{"formula": "amorphous In-Ga-Zn oxide (In:Ga:Zn = 2:1:3)", "case": "Zn atom (bonded to 4 O; 2.46 Å from the defect) at interstitial H (charge -1; as a hydroxyl; nearest metals Zn at 2.5 Å, Zn at 2.5 Å, In at 2.7 Å, Ga at 2.7 Å and Zn at 3.2 Å)", "xc": "HSE06 on r2SCAN geometries", "remark": "such values missed their lab check; a learned potential made the glass; it may ionize in a larger cell; metals trap two of the electrons, and in HSE06 such forms are almost never as stable as charge +1", "⁶⁷Zn NQCC (C_Q) [MHz]": 19.3}
{"formula": "(111) surface of copper, initially bare, with 4.6 nitrogen atoms added per square nanometer", "case": "recoil ejection of CuN from the surface, CuN incl. shared ligands, outward surface-normal recoil of 8.228 eV (one trajectory), 8 Cu-Cu, 1 Cu-N, 3 N-Cu surface bonds, Cu 0.27 Å below the top atom, 0.66 nm² cell, 0 K", "xc": "r2SCAN molecular dynamics", "increase in potential energy at t = 148.95 fs [eV]": 6.27, "increase in potential energy at t = 174.22 fs [eV]": 6.29, "increase in potential energy at t = 177.02 fs [eV]": 6.25}
{"formula": "unsupported (10-10)-oriented slab of 4 cation layers from the P-3m1 hexagonal polymorph of La2O3", "case": "planes indexed in a 3.9 × 3.9 × 6.1 Å lattice, (2×1) surface mesh, loading of 2 HF/48 Å² on each face", "xc": "HSE06 on r2SCAN+rVV10 geometries", "remark": "not checked against measurements; sensitive to the arrangement of H; the k-mesh can miss a band edge", "electron affinity from the bulk CBM, averaged over both surfaces [eV]": 1.29}
{"formula": "the reaction CH3C(C)(CH2)NH2* → CH3C(CH2)NH2* + C* on Pt(111)", "xc": "r2SCAN+rVV10//rev-vdW-DF2", "remark": "not checked against measurements", "ΔE of reaction with adsorbates at infinite separation [eV]": -0.69}
{"formula": "monoclinic hafnia", "case": "Lu(Hf)–Sn(Hf), charge +1, spin 1, about C1 symmetry, nucleus: Hf with 7 O at 2.01 to 2.34 Å, 3.77 Å from the atom with the most spin", "xc": "DD-PBE0 on HSE06 geometries", "remark": "the isotropic part lacks core polarization", "A_iso(¹⁷⁷Hf) [MHz]": -12.5, "¹⁷⁷Hf anisotropic hyperfine parameter b (A∥ = a + 2b) [MHz]": 0.55}
{"formula": "AlS monolayer with the GaSe structure on polar monolayer Ga2S3 with the α-In2Se3 structure", "case": "1×1 on 1×1 cells, the polar layer strained to fit, as the polar layer's dipole switches from away from GaSe-type AlS to toward it", "xc": "optB86b-vdW", "remark": "not checked against measurements", "ΔE/A [meV Å⁻²]": 0.50, "change in electrostatic potential difference (top vacuum minus bottom vacuum) [V]": 2.859, "change in the conduction band offset (GaSe-type AlS's edge minus the polar layer's) [eV]": -1.482, "change in the mean electrostatic potential at GaSe-type AlS's atoms relative to the polar layer's [V]": 1.403}
{"formula": "Zn2SnO4 (P4122) doped with 3.1×10^21 cm^-3 Ti on Zn sites (12.5% substitution)", "case": "periodically repeated neutral dopants, site with 6 O neighbors, r2SCAN lattice constants of the pristine host, no SOC", "xc": "TASK on r2SCAN geometries", "remark": "not checked against measurements; dopant states pin the Fermi level, so the carrier count is an estimate; the valence band edge is ill-defined", "centroid of the third-lowest spin-majority Ti d resonance in the CB relative to E_VBM [eV]": 4.69, "bottom of the third-lowest majority-spin Ti d level in the conduction band (above the valence band edge) [eV]": 4.33, "top of the third-lowest majority-spin Ti d level in the conduction band (above the valence band edge) [eV]": 5.04, "filling of the third-lowest conduction-band Ti d level (majority spin) [%]": 3, "share on Ti of the third-lowest majority-spin Ti d level in the conduction band [%]": 76}
{"formula": "near-interface Si vacancy in SiO2/Si0.75Ge0.25(001) with the Si0.75Ge0.25 strained to match Si", "case": "7.8 Å from interface 1 on the Si0.75Ge0.25 side, at a site with 1 Ge and 3 Si nearest neighbours", "xc": "HSE06 hybrid DFT", "remark": "one site in one model; this method missed its lab check", "vertical CTL from q = 0 to q = -1 with respect to the Si0.75Ge0.25 VBM [eV]": 0.67, "structural relaxation energy after vertical charging, q = 0 to q = -1 [eV]": 0.22, "vertical CTL from q = -1 to q = 0 with respect to the Si0.75Ge0.25 VBM [eV]": 0.15, "structural relaxation energy after vertical charging, q = -1 to q = 0 [eV]": 0.29, "mass-weighted structural difference between the equilibrium geometries in charge states 0 and -1 [amu^½ Å]": 7.2}
{"formula": "beta-silicon nitride", "case": "C(Si)–Ti(Si), charge -1, spin 1/2, about Cs symmetry, nucleus: Si with 4 N at 1.71 to 1.73 Å, 3.15 Å from the atom with the most spin", "xc": "PBEsol on HSE06 geometries", "spin density integrated over the atom's Voronoi cell [electrons]": 0.013}
{"formula": "amorphous In-Ga-O with In:Ga = 1:5", "case": "Ga atom (bonded to 3 O and 1 H; to 4 O without the defect; 1.52 Å from the defect) at an O vacancy holding one H (charge +1; as H on metal; the missing O was bonded to 3 Ga; nearest metals Ga at 1.5 Å, Ga at 1.9 Å, Ga at 3.4 Å, Ga at 3.6 Å and Ga at 3.6 Å)", "xc": "r2SCAN meta-GGA", "remark": "such values missed their lab check; a learned potential made the glass; includes a lasting rearrangement of the glass", "C_Q (e²qQ/h) of ⁷¹Ga [MHz]": -32.6, "electric field gradient asymmetry parameter": 0.89}
{"formula": "ferroelectric orthorhombic (Pca2_1) Hf0.5Zr0.5O2(001) sandwiched between RuAl(110) electrodes under short-circuit conditions", "case": "8 cation planes thick, ordered alloy, CsCl-type RuAl strained to fit the film, abrupt single-domain model, polarization counted from cubic fluorite, with 1/2 O removed for each outermost cation at its top interface, at the top electrode", "xc": "LDA on r2SCAN+rVV10 geometries", "remark": "the same calculation in r2SCAN+rVV10 missed its lab check; includes any change in the interface's bonding", "change in the interfacial barrier EC − EF on ferroelectric switching (P away from minus toward the electrode) [eV]": -0.21}
{"formula": "amorphous InGaZnO_x (In/Ga/Zn molar ratio 1/2/1)", "case": "Ga atom (bonded to 4 O; 2.88 Å from the defect) at an O vacancy (charge +2; the missing O was bonded to 2 Ga and 1 Zn; nearest metals Ga at 2.5 Å, Zn at 2.7 Å, Ga at 2.7 Å, Ga at 2.9 Å and Ga at 3.1 Å)", "xc": "r2SCAN meta-GGA", "remark": "such values missed their lab check; a learned potential made the glass", "C_Q (e²qQ/h) of ⁷¹Ga [MHz]": -10.5, "electric field gradient asymmetry parameter": 0.67}
{"formula": "a bilayer of PtSSe (Se-Pt-S from the bottom) on PtS2 in AbC CaB stacking", "case": "sites lettered from the bottom, anions in capitals, strained to a common lattice", "xc": "optB86b-vdW", "remark": "not checked against measurements; sensitive to the choice of valence shells", "bilayer energy minus that of the AbC AbC stacking sequence [meV per unit cell]": 107.98, "interlayer distance between facing atomic planes [Å]": 3.665}
{"formula": "WO2 adsorbed on the silicon-terminated (112) face of tetragonal WSi2 already covered with 12.1 oxygen atoms per square nanometer", "case": "surface cell area 1.24 nm²", "xc": "RPBE//rev-vdW-DF2", "remark": "the same calculation in rev-vdW-DF2 missed its lab check on clean surfaces; the surface itself rearranges; the layer rearranges into a higher form than its reference, and a lower one may exist; an adsorbed state may be short-lived; may include a further rebuilding of the surface", "chemisorption or physisorption energy (negative if bound) [eV]": -3.65}
{"formula": "cubic BAs", "sg": "F-43m", "case": "C on As's site next to C on As's site, charge 0, Cs symmetry, local vibrational mode: the 3rd highest of 12 found about its light atoms", "xc": "PBEsol at r2SCAN's lattice", "remark": "the structure may be metastable in r2SCAN; further local modes may be missing", "harmonic frequency calculated in the 64-atom host supercell with one k-point [1/cm]": 905}
{"formula": "polar o-HfO2 with 18.8% of the cations replaced by Pr and 4.69% of the O sites left vacant as compensation", "case": "unstressed, one Hf26Pr6O61 special quasi-random structure, single-domain, long axis labelled 1, positive 3 along the polarization relative to the fluorite parent phase", "xc": "DFT (PBEsol)", "remark": "not checked against measurements; the polar phase is strongly distorted", "piezoelectric coefficient e33 [C m⁻²]": -0.79, "piezoelectric coefficient e31 [C m⁻²]": -0.88, "piezoelectric coefficient e32 [C m⁻²]": -0.56, "piezoelectric coefficient e15 [C m⁻²]": 0.09, "piezoelectric coefficient e24 [C m⁻²]": 0.43}
{"formula": "titanium disilicide (TiSi2)", "sg": "Cmcm, No. 63", "case": "C49-type, a < c < b, sheared along [100] on (001), with the other five stress components relaxed", "xc": "r2SCAN meta-GGA", "bond length d of the most stretched Si–Si pair at a shear strain of 0% [Å]": 2.507, "bond length d of the most stretched Si–Si pair at a shear strain of 1.4% [Å]": 2.525, "bond length d of the most stretched Si–Si pair at a shear strain of 3.5% [Å]": 2.554, "bond length d of the most stretched Si–Si pair at a shear strain of 7% [Å]": 2.606, "bond length d of the most stretched Si–Si pair at a shear strain of 10.5% [Å]": 2.663, "bond length d of the most stretched Si–Si pair at a shear strain of 14% [Å]": 2.725}
{"formula": "amorphous InGaZnO_x (In/Ga/Zn molar ratio 10/1/1)", "case": "In atom (bonded to 6 O; 3.64 Å from the defect) at interstitial H (charge -1; as a hydroxyl; nearest metals In at 2.5 Å, In at 2.7 Å, In at 2.8 Å, Ga at 2.8 Å and Ga at 2.9 Å)", "xc": "LAK on r2SCAN geometries", "remark": "such values missed their lab check, which had only other elements; a learned potential made the glass; it may ionize in a larger cell; metals trap two of the electrons, and in HSE06 such forms are almost never as stable as charge +1", "¹¹⁵In quadrupolar coupling constant C_Q [MHz]": -98}
{"formula": "bixbyite scandia", "case": "Re(Sc) center, Wyckoff 8a site, 6-fold coordinated by O, mean neighbour distance 2.12 Å", "xc": "DD-RSH-CAM", "zero-phonon energy for electron capture at a centre of charge +2 [eV]": 4.51, "relaxation energy for electron capture in charge state +2 [eV]": 1.12, "mean phonon energy ħω for electron capture at q = +2 [meV]": 87, "lower limit on the Huang–Rhys factor for electron capture by a center of charge +2": 12.9, "classical barrier for nonradiative electron capture in the +2 charge state [eV]": 2.55, "photoluminescence peak energy for radiative recombination of a conduction-band electron with the defect in charge state +2 [eV]": 3.38}
{"formula": "rock-salt tantalum carbide", "sg": "Fm-3m, No. 225", "case": "Au(Ta) center", "xc": "r2SCAN meta-GGA", "remark": "not checked against measurements", "relaxation volume [Å^3]": 4.4, "slope of the defect formation energy versus biaxial strain in the (001) plane (tensile positive) [meV/%]": -151, "strain derivative of the defect formation energy under uniaxial tension along [100] [meV/%]": -64}
{"formula": "adsorbate-free monoclinic ZrO2(-111)", "case": "band of the symmetric Hf-O stretch of O bonded to Hf and two Zr (mixed with the skeletal bend at Zr bonded to seven O; one mode per cell) at the reacting site after the step HfCl3* → HfCl2* + Cl* (earlier: HfCl4 dissociates at its bond to Cl), cell area 1.3 nm²", "xc": "rev-vdW-DF2", "remark": "not checked against measurements; the product may have lower forms", "surface-normal component of the infrared intensity per cell [km/mol]": 89}
{"formula": "amorphous Ga-Zn-O with Ga:Zn = 2:1", "case": "O atom (bonded to 3 Ga at 1.86 to 1.89 Å), melt-quench model no. 7, without defects", "xc": "r2SCAN meta-GGA", "remark": "such values missed their lab check; a learned potential made the glass", "¹⁷O quadrupolar coupling constant C_Q [MHz]": 5.88, "electric field gradient asymmetry parameter": 0.19}
{"formula": "zirconium carbide (ZrC)", "sg": "Fm-3m, No. 225", "case": "Na impurity, Δμi ≤ 0 and vacancy E_f ≥ 0 as the only bounds on the rich limits, no limits from other compounds", "xc": "optB86b-vdW on r2SCAN geometries", "remark": "not checked against measurements", "activation energy for interstitial diffusion at equilibrium under Zr-rich conditions, referenced to the most stable site [eV]": 2.72, "activation energy for interstitial diffusion at equilibrium under C-rich conditions, referenced to the most stable site [eV]": 3.91}
{"formula": "Ru(0001) surface with a (2×2) overlayer of O in hcp hollows at 0.25 ML coverage", "case": "band of the C-C stretch of CH bonded to two C and Ru (the 3rd highest in wavenumber of 4 such; one mode per cell) at the reacting site after the step RuCp2 → Ru(C5H5)* + C5H5*, cell area 1.0 nm²", "xc": "rev-vdW-DF2", "remark": "such values missed their lab check in r2SCAN+rVV10; another conformer than in r2SCAN+rVV10; the product may have lower forms", "harmonic frequency ω [1/cm]": 1100}
{"formula": "amorphous In-Ga oxide (In:Ga = 1:1)", "case": "O atom (bonded to 3 Ga; 3.15 Å from the defect) at an O vacancy with one H 2.1 Å away (charge -1; as H on metal; the missing O was bonded to 2 In and 1 Ga; the metals nearest to the vacant site are Ga at 1.6 Å, In at 2.0 Å, In at 2.2 Å, In at 3.7 Å and Ga at 3.7 Å)", "xc": "r2SCAN meta-GGA", "remark": "such values missed their lab check; a learned potential made the glass; it may ionize in a larger cell; metals trap two of the electrons, and in HSE06 such forms are almost never as stable as charge +1", "¹⁷O quadrupolar coupling constant C_Q [MHz]": 5.76, "electric field gradient asymmetry parameter": 0.10}
{"formula": "adsorbate-free β-Ga2O3(010)", "case": "O atom (bonded to C; O-C 1.14 Å; one of 3 alike) of intact adsorbed Mo(CO)6, surface concentration Γ = 0.73 nm⁻²", "xc": "r2SCAN ΔSCF on r2SCAN+rVV10 geometries", "remark": "its lab check passed, but had no case like this; the surface is metastable, as it has a lower form", "O 1s BE (vs. E_vac of the adsorbate-free surface, one-point calibration to experiment) [eV]": 539.61, "O 1s chemical shift referenced to the substrate's own O 1s line [eV]": 3.27, "ΔBE_initial(O 1s) vs. substrate peak [eV]": 2.91, "O 1s core-level shift from the substrate line (final-state part only) [eV]": 0.36}
{"formula": "Cl diffusion along the Σ5 (210)[001] symmetric tilt grain boundary in fcc Rh", "xc": "RPBE", "remark": "the same calculation in r2SCAN missed its lab check", "energy of substitutional Cl relative to the lowest-energy Cl configuration there [eV]": 0.00, "E(Cl_Rh + V_Rh pair) − E(most stable Cl state there) [eV]": 0.24, "energy difference between the Cl interstitial or interstitialcy and the most stable state of Cl there [eV]": 0.60}
{"formula": "amorphous In-Ga-Zn oxide (In:Ga:Zn = 1:3:6)", "case": "Zn atom (bonded to 4 O; 3.14 Å from the defect) at interstitial H (charge -1; as a hydroxyl; nearest metals Zn at 2.4 Å, Ga at 2.4 Å, Ga at 2.6 Å, Ga at 2.8 Å and Zn at 3.1 Å)", "xc": "HSE06 on r2SCAN geometries", "remark": "such values missed their lab check; a learned potential made the glass; metals trap two of the electrons, and in HSE06 such forms are almost never as stable as charge +1", "⁶⁷Zn NQCC (C_Q) [MHz]": -14.5}
{"formula": "otherwise clean InN(10-10)", "case": "reaction Al(CH3)2* + H* → AlCH3* + CH4(g) (elimination from an adsorbed fragment; the group's CH3 leaves with the other site's H) at two bonded surface atoms (In-H and N-Al(CH3)2), 1.61 nm² cell", "xc": "r2SCAN+rVV10", "remark": "not checked against measurements; the initial surface has a lower form; the surface rearranged as it relaxed", "overall reaction energy, products separated [eV]": -0.01, "ΔE_rxn (adsorbed products, before desorption) [eV]": -0.25}
{"formula": "silicon (Si)", "case": "Bi(Si)–Pt(Si), net magnetization 1 μB (q = 0), 0 μB (q = -1), metastable geometry for q = -1", "xc": "r2SCAN meta-GGA", "remark": "the spin is unsure", "generalised configuration coordinate offset ΔQ between the 0 and -1 charge states [amu^½ Å]": 1.56, "ΔR_max between charge states 0 and -1 [Å]": 0.07}
{"formula": "zinc telluride (ZnTe)", "case": "V(Te) center, total magnetization (μB): 1 for q = +1, 0 for q = 0", "xc": "DD-r2SCAN", "remark": "one charge is never the lowest (negative U); such values missed their lab check", "energy released on relaxing charge state 0 from the equilibrium geometry of charge state +1 to its own [eV]": 1.36}
{"formula": "amorphous Ga-Zn-O with Ga:Zn = 1:2", "case": "Ga atom (bonded to 4 O; 3.53 Å from the defect) at interstitial H (charge -1; as a hydroxyl; nearest metals Ga at 2.3 Å, Zn at 2.4 Å, Ga at 2.6 Å, Ga at 2.7 Å and Zn at 2.8 Å)", "xc": "r2SCAN meta-GGA", "remark": "such values missed their lab check; a learned potential made the glass; it may ionize in a larger cell; metals trap two of the electrons, and in HSE06 such forms are almost never as stable as charge +1; the sign means little, as η is near 1", "C_Q (e²qQ/h) of ⁷¹Ga [MHz]": -16.7, "electric field gradient asymmetry parameter": 0.96}